Calculated properties

When an Al_Si-V_N pair in beta-silicon nitride (charge +1, spin 1/2, on the N site with 3 Si at a mean 1.73 Å, about Cs symmetry, nucleus: N with 3 Si at 1.69 to 1.77 Å, 1.69 Å from the atom with the most spin) is calculated with DFT-HSE06 (remark: this charge is never the stable one), the ¹⁴N HFC principal value Aii (lowest in magnitude) is 11.8 MHz, the principal component of A(¹⁴N) with the second-largest magnitude is 12.0 MHz, the largest-magnitude principal value of the ¹⁴N hyperfine tensor is 18.9 MHz and the core-polarization correction to the ¹⁴N Fermi-contact hyperfine coupling is -2.06 MHz.

When the C_O defect in β-gallia (charge +1, spin 1/2, on the O site with 3 Ga at a mean 1.87 Å, about Cs symmetry, nucleus: O with 4 Ga at 1.83 to 2.10 Å, 2.72 Å from the atom with the most spin, mean of 2 alike) is calculated with DFT-HSE06 (remark: this charge is never the stable one), the local p-channel spin population (PAW-sphere projection) is 0.036 electrons.

We ran r2SCAN+rVV10 on the Ti_Mo-V_Te defect pair in a free-standing 2H-MoTe2 monolayer (remark: such values missed their lab check) and found that its double acceptor level (−1/−2) above Ev is 1.19 eV, its double acceptor level (−1/−2) below Ec is -0.02 eV and its defect level ε(-1/-2) with respect to the vacuum level is -3.89 eV.

When near-interface oxygen vacancy in a-Al2O3/a-InGaZnO4 (distance to interface 2 = 2.0 Å, in a-Al2O3, Al coordination number 2) is calculated with TASK (remark: one site in one model; one charge is only metastable; not converged with the cell's size; a lower structure may be missing; the same calculation in HSE06 missed its lab check), the (+2/+1) charge transition level above the a-InGaZnO4 VBM is 4.20 eV and the (+2/0) charge transition level above the a-InGaZnO4 VBM is 3.24 eV.

We ran LAK on r2SCAN geometries on an O atom (of a hydroxyl; neighbours Ga at 1.84 Å (which has 4 O), Ga at 1.99 Å (3 O); H at 1.017 Å; 1.02 Å from the defect) at interstitial H (charge -1; as a hydroxyl; nearest metals Ga at 2.4 Å, Ga at 2.4 Å, Zn at 2.5 Å, In at 3.1 Å and In at 3.2 Å) in melt-quenched amorphous InGaZnO4 (quench rate 3 K/ps) (remark: such values missed their lab check; a learned potential made the glass; metals trap two of the electrons, and in HSE06 such forms are almost never as stable as charge +1; includes a lasting rearrangement of the glass) and found that its NQCC C_Q for ¹⁷O is 4.54 MHz and its EFG asymmetry parameter η is 0.81.

When CH3CN adsorbed on the Cu(111) surface is calculated with r2SCAN+rVV10//rev-vdW-DF2 (remark: the same calculation in rev-vdW-DF2 missed its lab check on binding energies), the adsorption Gibbs free energy ΔG_ads(T, p) at T = 200 °C and p = 10 Pa, harmonic approximation is 0.43 eV, the adsorption Gibbs free energy ΔG_ads(T, p) at T = 300 °C and p = 10 Pa, harmonic approximation is 0.64 eV and the adsorption Gibbs free energy ΔG_ads(T, p) at T = 400 °C and p = 10 Pa, harmonic approximation is 0.85 eV.

When Mg on Si's site next to N on O's site in alpha-quartz SiO2 in P3221 (charge -1, C1 symmetry) is calculated with DFT-r2SCAN, the N-Si bond distance at the defect site is 1.754 Å and the total spin magnetic moment is 2 Bohr magnetons.

We ran r2SCAN+rVV10 on the reaction Hf(NMe2)4 → C8H23HfN4* + H* (by C-H scission; Hf(NMe2)4 = tetrakis(dimethylamido)hafnium) at a full inhibitor layer of acetic acid (bound by AcOH → C2H3O* + O* + ½ H2; 3.9 per nm²) on bare Mo(110) (1.54 nm² cell) and found that its Bader partial charge on the reacting Mo atom in the transition-state structure is 0.72 e, its Bader partial charge on the reacting C atom in the transition-state structure is 0.59 e and its Bader partial charge on the reacting H atom in the transition-state structure is -0.25 e.

When the aqueous cleavage of the Si-Si bond of SiH(OH)2-SiH3 (a cluster model of silicon) by OH⁻ (3 further explicit waters, etchant at 1 mol/L, associative path) is calculated with LC-ωPBE-D3(BJ)/SMD//B3LYP-D4 (remark: this method missed its lab check), the product-complex free energy at 25 °C, referenced to the free reactants is -111.4 kJ/mol.

When a Si atom (bonded to 4 I) of intact adsorbed SiI4 on bare Si(100) slab with p(2×2) dimer buckling (surface coverage 0.85 nm⁻²) is calculated with r2SCAN on r2SCAN+rVV10 geometries (remark: at best metastable, as a reacted form is lower), the ground-state partial charge on Si from Bader analysis is 1.67 e.

When Pd13Tl9 in #164 (DFT-r2SCAN optimised crystal structure) is calculated with DFT-HSE06, the Sharvin conductance per unit area through the (0001) plane is 0.290 ×10¹⁵ S/m², the Sharvin conductance per unit area through the (10-10) plane is 0.274 ×10¹⁵ S/m², the Sharvin conductance per unit area through the (11-20) plane is 0.271 ×10¹⁵ S/m² and the Sharvin conductance per unit area through the (10-11) plane is 0.288 ×10¹⁵ S/m².

We ran r2SCAN+rVV10//rev-vdW-DF2 on the (111) facet of HfSi (hafnium monosilicide) in #62 (outer planes as cut: Si/Hf/Si/Hf at depths of 0.0/0.7/0.8/1.1 Å, axes: 6.9 × 3.8 × 5.2 Å) (remark: not checked against measurements) and found that its E_surf is 2.16 J m-2.

We ran r2SCAN+rVV10 on the reaction Si-F + HF → Si-F + HF of one molecule with one Si-F bond in FSG dielectric (SiOF) with [F] = 7 at.% (Si36F8O68) (at one 1.58 Å bond picked for a low transition state, with the attacked Si bonded to F at 1.58, O at 1.60, O at 1.61 and O at 1.61 Å, and the leaving F to Si at 1.58 Å, the 1st of 2 such, with the molecule beside it, before it reacts) (remark: the glass is a bond-switching model) and found that its Si(attacked)–F(leaving) distance is 1.58 Å, its distance of the molecule's fluorine atom from the attacked silicon atom is 2.93 Å, its internuclear distance r from the transferred H to the F of the attacking molecule is 0.94 Å and its distance between the leaving F and the transferred H is 2.81 Å.

We ran ωB97M-V/SMD//B3LYP-D4 with 12 explicit outer waters and a learned potential's vibrations on the aqueous conversion of [Ni(HO2)3(H2O)3]⁻ (octahedral, triplet, ligand bound by 3 O, protonated at O ×3) to [Ni(HO2)2(H2O2)(OH)(H2O)2]⁻ (octahedral, triplet, ligand bound by 2 O and 1 OH, protonated at O ×3 and coordinated O) (balanced by liquid water; ligand, in any protonation state: peroxide) (remark: not checked against measurements; unsure by about 10 kJ/mol) and found that its standard Gibbs energy change at 25 °C is 17.0 kJ/mol.

We ran r2SCAN ΔSCF on r2SCAN+rVV10 geometries on a surface Ru atom (bonded to 9 Ru, and to N of the adsorbate; 0.1 Å above the adsorbate-free surface's top heavy atom) beside reacted N2O (split into N2 (on Ru) and O (on Ru)) on clean (0001) surface of ruthenium (surface coverage 0.99 nm⁻²) (remark: other products may be lower) and found that its Ru 3d5/2 core-level binding energy (CLBE, Fermi-level reference, aligned to one measured peak) is 279.94 eV, its Ru 3d5/2 BE shift from the substrate signal is -0.05 eV, its ΔBE_initial(Ru 3d5/2) vs. substrate peak is -0.11 eV and its final-state relaxation term in BE(Ru 3d5/2) − BE(substrate Ru 3d5/2) is 0.06 eV.

When the gas-phase ion-pair formation e⁻ + C(OH) → C⁺ + OH⁻ + e⁻ is calculated with CCSD(T)//ωB97X-D3(BJ) (remark: not checked against measurements), the thermochemical threshold Eth(0 K) is 14.86 eV.

When oxygen-deficient ferroelectric o-phase HfO2 (Pca2_1), uncompensated, O-site vacancy fraction 3.12% (σ = 0, Hf32O62 supercell) is calculated with DFT (LDA) (remark: not checked against measurements), the mean static dielectric constant at fixed strain is 21.4, the mean electronic dielectric constant is 5.58, the εaa(0) at fixed strain, a being the long axis is 19.5, the κ along b (static, fixed strain) is 23.7 and the low-frequency dielectric constant along [001], the polar axis, at constant strain is 21.1.

We ran CCSD(T)//ωB97X-D3(BJ) on gaseous SbCl5 (name: antimony pentachloride) (remark: not checked against measurements) and found that its ionisation energy (vertical) is 11.55 eV, its adiabatic ionization potential is 10.44 eV, its VEA is 2.21 eV, its EA_adiab is 3.42 eV and its vertical detachment energy (VDE) of the anion is 4.17 eV.

We ran HSE06 on r2SCAN+rVV10 geometries on Pca21-phase ZrO2 doped with 6.25% Al and 3.12% Ce (cation-site basis) and containing 1.56% compensating O vacancies (O-site basis) (zero external stress, single Zr29Al2CeO63 SQS cell, concerted ferroelectric switching via tetragonal geometry) (remark: not checked against measurements) and found that its ΔEsw (switching barrier) is 16.6 meV per formula unit.

When interstitial H (H_i) diffusion in ZrB2 (zirconium diboride) in #191 is calculated with RPBE on rescaled r2SCAN geometries (remark: not checked against measurements), the classical energy barrier to three-dimensional migration (no ZPE) is 1.07 eV and the energy barrier to diffusion in 3D with zero-point vibrational energy from r2SCAN is 1.02 eV.

When the gas-phase dissociation SnHMe2 → SnHMe + CH3 is calculated with CCSD(T)//ωB97X-D3(BJ) (remark: not checked against measurements), the BDE(0 K) is 1.68 eV.

When a single Rh adatom at an A-type step on Rh(111) with 50% Ru in the edge row, at every other site is calculated with DFT-PBEsol (remark: the same calculation in r2SCAN+rVV10 missed its lab check on metal adatoms; the added element's arrangement is assumed), the energy change on adsorbing a free atom at the step's foot (negative if bound) is -6.445 eV.

We ran rev-vdW-DF2//r2SCAN+rVV10 on the reaction MoO2Cl2 → MoO2Cl* + Cl* at a full inhibitor layer of thiophene (bound by thiophene → C4H3S* + ½ H2; 3.9 per nm²) on clean (100)-oriented TiN surface (1.78 nm² of surface per supercell) (remark: not checked against measurements; an unconfirmed saddle; its electronic state is in doubt; other bonds change too) and found that its apparent barrier (transition state vs. separated reactants) is -1.48 eV and its inhibitor-induced shift in transition-state energy (inhibited minus uninhibited surface, each at its best site) is 1.77 eV.

We ran r2SCAN ΔSCF on r2SCAN+rVV10 geometries on a C atom (bonded to 3 H and N; one of 8 alike) of intact adsorbed Sn(NMe2)4 on uncovered (111) face of CoSi2 with a terminal silicon–cobalt–silicon trilayer (surface coverage 0.91 nm⁻²) (remark: not checked against measurements; partly dissociated, with a bond stretched by over 18%; at best metastable, as a reacted form is lower) and found that its vacuum-referenced C 1s binding-energy shift (using the adsorbate-free surface work function) relative to C bonded to 3 H and N in gaseous Sn(NMe2)4 is -0.33 eV, its ΔEB(C 1s), initial-state part (vs. C bound to 3 H and N in gas-phase Sn(NMe2)4, adsorbate-free surface WF added) is 1.80 eV and its final-state (screening) part of the C 1s shift (relative to C bonded to 3 H and N in gaseous Sn(NMe2)4, after adding the adsorbate-free surface's work function) is -2.13 eV.

When wurtzite GaN with Y on 16.7% of the cation sites ((0001) film at -1% biaxial strain, one quasi-random Ga40Y8N48 cell, uniform polarization reversal through the layered hexagonal structure) is calculated with r2SCAN+rVV10, the half of the polarisation reversal 2P_s along the c-axis is 125.5 μC cm⁻², the mean anion–cation relative displacement is 1.285 Å and the effective charge per anion over the polarisation reversal path is -2.95 e.

When the Sn_Al defect in C16 copper dialuminide is calculated with DFT-r2SCAN (remark: not checked against measurements), the P_min, lowest principal value of the elastic dipole tensor Pij (P > 0 for expansion) is 5.1 eV, the P2, elastic dipole tensor eigenvalue with P1 ≤ P2 ≤ P3 (positive for expansion) is 5.9 eV and the highest principal component of the elastic dipole tensor, P_max (positive for expansion of the host) is 7.8 eV.

When gaseous GeMe2(OMe) (name: methoxodimethylgermanium) is calculated with ωB97M-V//ωB97X-D3(BJ), the Ge 4p contribution to the orbital occupied by the extra electron at the optimized anion geometry is 47 %, the Ge 4s contribution to the orbital occupied by the extra electron at the optimized anion geometry is 20 %, the C 2p contribution to the orbital occupied by the extra electron at the optimized anion geometry is 12 %, the O 2p contribution to the orbital occupied by the extra electron at the optimized anion geometry is 9 %, the H 1s contribution to the orbital occupied by the extra electron at the optimized anion geometry is 6 % and the rms radius of the anion orbital holding the extra electron after geometry relaxation is 2.0 Å.

We ran HSE06 ΔSCF on r2SCAN+rVV10 geometries on a C atom (in C7H11HfN; bonded to 3 H and N; one of 2 alike) of the adsorbed product of the step O-H* + O-Hf(C5H5)(NMe2)2* → (O)2Hf(C5H5)(NMe2)* + HNMe2 (earlier: HfCp(NMe2)3 binds at O-H and loses NMe2 as HNMe2) on surface-hydroxylated m-HfO2(-111) (2.3 OH_t and 2.3 OH_br per nm²) (surface coverage 0.76 nm⁻²) (remark: its lab check passed, but had no case like this; the product may have lower forms) and found that its carbon 1s ionisation energy referred to the adsorbate-free surface's vacuum level after calibration against a single measured line is 290.41 eV.

We ran DFT-HSE06 on the V_C defect in 4H-silicon carbide in #186 (4H polytype, charge +1, spin 1/2, on the quasi-cubic site of C, about Cs symmetry, nucleus: Si with 4 C at 1.88 to 1.90 Å, 3.03 Å from the atom with the most spin, mean of 2 alike) (remark: the isotropic part lacks core polarization) and found that its eigenvalue of A(²⁹Si) closest to zero is -13.0 MHz, its ²⁹Si A-tensor principal component of second-largest magnitude is -13.1 MHz and its ²⁹Si A-tensor eigenvalue of greatest magnitude is -18.1 MHz.

We ran PBE0-D3(BJ)//ωB97X-D3(BJ) on the reaction ZrCl3(O2CH)(g) + e⁻ → ZrCl3⁺(g) + O2CH(g) + 2e⁻ (remark: not checked against measurements) and found that its thermochemical threshold Eth(0 K) is 12.88 eV.

When one HCl molecule in amorphous SiO2 with one OH group to six Si (modelled as Si36O75H6) (at one cell's bottleneck, in a ring of 7 Si and 7 O atoms, centred 2 Å from the nearest atom of the undisturbed glass, closest contact H to O 1.82 Å) is calculated with PBE0-D3(BJ) on r2SCAN+rVV10 geometries (remark: not checked against measurements; the glass is a bond-switching model; a lower path may be missing), the gas permeation barrier, taken as the maximum insertion energy along the easiest path through the glass with respect to the free gas is 1.50 eV and the percolation barrier for diffusion through the glass, measured from the deepest site is 1.97 eV.